Relaxed structures from a DFT study of C on O's site next to Ge on Zr's site in ZrO2 (P21/c); at a 3-fold site of O

They can include metastable forms, forms that only their symmetry keeps from distorting, and reference structures, such as a clean host or a free molecule. Many lattices were held, and may come from another functional. Learned potentials proposed many of the starting structures, and made any amorphous part.

A supercell with the defect (1 C, 1 Ge, 47 O and 23 Zr atoms, charge +2), relaxed in r2SCAN:
72
Lattice="-6.0151 5.2249 5.2704 -6.0151 -5.2249 5.2704 3.43 0 10.5114" pbc="T T T"
O -3.19 1.166 3.501
Ge -2.012 -1.207 3.721
C -2.142 0.7 4.047
Zr -4.736 2.539 4.239
O -1.446 1.34 4.925
O -5.75 -1.271 5.361
O -5.819 3.96 5.44
O -0.613 -1.346 5.467
O -3.871 -3.479 5.954
O -3.939 1.748 6.045
Zr -2.134 -2.459 6.441
Zr -2.259 2.914 6.416
Zr -5.123 -4.934 6.807
Zr 0.059 0.137 6.791
Zr -5.098 0.212 6.774
O -3.354 -0.904 6.994
O -6.551 -3.742 7.686
O -1.515 1.332 7.688
O -6.673 1.316 7.77
O -1.055 -1.369 8.047
O -6.215 -1.263 8.015
O -6.359 3.819 8.096
O -4.305 0.894 8.648
O -9.471 1.005 8.631
O -4.303 -4.284 8.656
O 0.799 0.894 8.654
Zr -7.786 -0.198 9.006
Zr -2.611 -0.216 8.956
Zr 2.472 -0.222 9.004
Zr -5.524 -2.79 9.334
Zr -5.492 2.345 9.442
O -3.828 -1.728 9.668
O -9.091 -1.533 9.845
O -3.836 3.511 9.779
O -7.079 1.245 10.432
O -1.944 1.255 10.365
O -6.666 -1.319 10.645
O -1.53 -1.288 10.641
O -4.915 -3.538 11.232
O -4.707 1.642 11.305
O 0.413 1.648 11.294
Zr -3.11 -2.427 11.586
Zr -3.034 2.804 11.642
Zr -5.949 0.184 12.047
Zr -0.82 0.166 11.968
O 0.765 -1.058 12.441
O -4.245 -0.938 12.354
O -4.274 4.273 12.393
O -9.491 -0.92 12.458
O -2.441 -3.881 13.013
O -7.527 1.312 13.056
O -2.211 1.333 13.062
O -7.091 -1.329 13.297
O -1.881 -1.335 13.279
O -1.956 3.921 13.302
O -5.15 0.924 13.898
Zr -3.47 -0.223 14.246
Zr -8.661 -0.233 14.303
Zr -1.339 -2.887 14.626
Zr -6.396 -2.835 14.665
Zr -6.396 2.35 14.691
O -4.691 -1.699 14.98
O -4.737 3.537 15.042
O -2.818 -3.954 15.617
O -2.83 1.283 15.644
O -7.994 1.26 15.681
O -7.5 -1.3 15.934
O -5.61 1.62 16.518
Zr -3.936 -2.36 16.877
Zr -3.929 2.759 16.866
Zr -6.85 0.209 17.315
O -5.177 -0.954 17.678

A supercell with the defect (1 C, 1 Ge, 47 O and 23 Zr atoms, charge +2), relaxed in HSE06:
72
Lattice="-6.0151 5.2249 5.2704 -6.0151 -5.2249 5.2704 3.43 0 10.5114" pbc="T T T"
O -3.187 1.175 3.495
Ge -2.018 -1.2 3.72
C -2.146 0.712 4.043
Zr -4.735 2.542 4.248
O -1.446 1.358 4.901
O -5.763 -1.273 5.366
O -5.826 3.957 5.447
O -0.619 -1.343 5.488
O -3.857 -3.484 5.932
O -3.932 1.736 6.033
Zr -2.131 -2.453 6.44
Zr -2.263 2.915 6.414
Zr -5.099 -4.919 6.79
Zr 0.069 0.135 6.807
Zr -5.098 0.212 6.776
O -3.365 -0.92 7.016
O -6.519 -3.736 7.664
O -1.501 1.329 7.682
O -6.665 1.307 7.764
O -6.224 -1.262 8.023
O -1.068 -1.368 8.059
O -6.383 3.799 8.111
O -4.279 -4.26 8.628
O -4.295 0.912 8.631
O 0.816 0.909 8.643
O -9.466 1.009 8.616
Zr -7.789 -0.199 9.007
Zr -2.62 -0.217 8.955
Zr 2.473 -0.227 9.005
Zr -5.514 -2.791 9.327
Zr -5.486 2.344 9.444
O -3.84 -1.711 9.69
O -3.848 3.532 9.802
O -9.099 -1.522 9.862
O -7.066 1.25 10.424
O -1.932 1.254 10.358
O -6.678 -1.316 10.652
O -1.544 -1.288 10.651
O -4.911 -3.558 11.211
O -4.693 1.624 11.287
O 0.42 1.633 11.281
Zr -3.116 -2.429 11.584
Zr -3.037 2.805 11.644
Zr -5.944 0.186 12.046
Zr -0.821 0.163 11.965
O -4.26 -0.961 12.375
O -4.283 4.253 12.419
O 0.75 -1.074 12.455
O -9.498 -0.935 12.473
O -2.426 -3.884 13.002
O -7.511 1.314 13.046
O -2.199 1.332 13.057
O -7.105 -1.331 13.304
O -1.897 -1.334 13.285
O -1.963 3.919 13.31
O -5.141 0.937 13.882
Zr -3.477 -0.227 14.246
Zr -8.665 -0.234 14.301
Zr -1.334 -2.888 14.616
Zr -6.393 -2.837 14.668
Zr -6.39 2.348 14.691
O -4.702 -1.687 14.999
O -4.745 3.55 15.062
O -2.8 -3.957 15.603
O -2.822 1.286 15.641
O -7.981 1.261 15.672
O -7.511 -1.303 15.941
O -5.601 1.605 16.502
Zr -3.941 -2.362 16.875
Zr -3.933 2.756 16.866
Zr -6.842 0.208 17.313
O -5.181 -0.969 17.694

A supercell with the defect (1 C, 1 Ge, 47 O and 23 Zr atoms, charge +2), relaxed in PBEsol:
72
Lattice="-6.0151 5.2249 5.2704 -6.0151 -5.2249 5.2704 3.43 0 10.5114" pbc="T T T"
O -3.198 1.167 3.498
Ge -2.011 -1.205 3.72
C -2.134 0.71 4.035
Zr -4.741 2.535 4.243
O -1.445 1.348 4.928
O -5.755 -1.272 5.36
O -5.819 3.961 5.438
O -0.607 -1.345 5.476
O -3.87 -3.475 5.948
O -3.936 1.749 6.044
Zr -2.127 -2.453 6.442
Zr -2.257 2.921 6.413
Zr -5.117 -4.922 6.804
Zr 0.061 0.142 6.798
Zr -5.1 0.217 6.774
O -3.357 -0.907 7
O -6.551 -3.74 7.687
O -1.512 1.333 7.69
O -6.673 1.313 7.772
O -1.056 -1.372 8.049
O -6.219 -1.264 8.014
O -6.352 3.812 8.087
O -4.303 0.894 8.645
O -9.474 1.005 8.631
O -4.296 -4.279 8.651
O 0.801 0.889 8.659
Zr -7.787 -0.202 9.004
Zr -2.61 -0.222 8.953
Zr 2.475 -0.234 9.005
Zr -5.523 -2.793 9.337
Zr -5.497 2.337 9.442
O -3.832 -1.726 9.671
O -9.092 -1.536 9.842
O -3.84 3.511 9.782
O -7.079 1.247 10.432
O -1.944 1.254 10.364
O -6.67 -1.313 10.644
O -1.536 -1.285 10.638
O -4.913 -3.538 11.232
O -4.705 1.641 11.304
O 0.409 1.655 11.295
Zr -3.107 -2.419 11.587
Zr -3.032 2.809 11.641
Zr -5.951 0.191 12.049
Zr -0.825 0.173 11.967
O 0.76 -1.056 12.428
O -4.251 -0.94 12.358
O -4.275 4.271 12.397
O -9.491 -0.916 12.457
O -2.445 -3.883 13.013
O -7.523 1.313 13.057
O -2.213 1.332 13.064
O -7.094 -1.331 13.298
O -1.887 -1.341 13.274
O -1.957 3.918 13.3
O -5.151 0.918 13.901
Zr -3.469 -0.232 14.247
Zr -8.66 -0.241 14.303
Zr -1.351 -2.896 14.624
Zr -6.4 -2.842 14.666
Zr -6.397 2.34 14.693
O -4.692 -1.704 14.979
O -4.735 3.528 15.039
O -2.82 -3.958 15.62
O -2.828 1.28 15.647
O -7.993 1.259 15.682
O -7.503 -1.299 15.933
O -5.611 1.622 16.519
Zr -3.938 -2.351 16.877
Zr -3.927 2.764 16.866
Zr -6.857 0.218 17.315
O -5.179 -0.948 17.676

A supercell with the defect (1 C, 1 Ge, 47 O and 23 Zr atoms, charge +2), relaxed in RPBE:
72
Lattice="-6.0151 5.2249 5.2704 -6.0151 -5.2249 5.2704 3.43 0 10.5114" pbc="T T T"
O -3.208 1.151 3.515
Ge -2.025 -1.226 3.73
C -2.145 0.687 4.057
Zr -4.741 2.539 4.241
O -1.451 1.322 4.952
O -5.739 -1.269 5.359
O -5.815 3.966 5.439
O -0.605 -1.344 5.457
O -3.88 -3.472 5.973
O -3.952 1.771 6.07
Zr -2.134 -2.456 6.439
Zr -2.257 2.922 6.418
Zr -5.136 -4.935 6.817
Zr 0.053 0.144 6.785
Zr -5.097 0.215 6.77
O -3.341 -0.884 6.965
O -6.577 -3.752 7.702
O -1.526 1.336 7.695
O -6.681 1.317 7.771
O -1.044 -1.369 8.04
O -6.204 -1.267 8.008
O -6.342 3.824 8.086
O -9.464 1.011 8.642
O -4.321 -4.308 8.682
O -4.315 0.874 8.667
O 0.79 0.884 8.665
Zr -7.78 -0.203 9.004
Zr -2.606 -0.216 8.954
Zr 2.474 -0.221 9.003
Zr -5.524 -2.793 9.337
Zr -5.494 2.344 9.436
O -3.815 -1.749 9.64
O -9.087 -1.538 9.832
O -3.824 3.494 9.759
O -7.091 1.246 10.432
O -1.956 1.254 10.368
O -6.657 -1.317 10.64
O -1.523 -1.288 10.635
O -4.921 -3.518 11.252
O -4.717 1.659 11.32
O 0.41 1.652 11.305
Zr -3.108 -2.426 11.587
Zr -3.032 2.807 11.644
Zr -5.951 0.19 12.045
Zr -0.825 0.168 11.968
O -4.232 -0.919 12.331
O 0.766 -1.056 12.423
O -9.483 -0.902 12.444
O -4.265 4.295 12.368
O -2.45 -3.876 13.02
O -7.54 1.313 13.061
O -2.222 1.336 13.064
O -7.078 -1.328 13.294
O -1.865 -1.334 13.28
O -1.948 3.923 13.301
O -5.156 0.914 13.908
Zr -3.468 -0.226 14.244
Zr -8.657 -0.237 14.305
Zr -1.336 -2.886 14.633
Zr -6.4 -2.839 14.666
Zr -6.4 2.346 14.689
O -4.683 -1.712 14.963
O -4.729 3.525 15.021
O -2.828 -3.954 15.627
O -2.835 1.278 15.644
O -8.003 1.258 15.687
O -7.489 -1.299 15.933
O -5.611 1.621 16.523
Zr -3.933 -2.359 16.877
Zr -3.926 2.762 16.865
Zr -6.852 0.215 17.317
O -5.175 -0.951 17.668
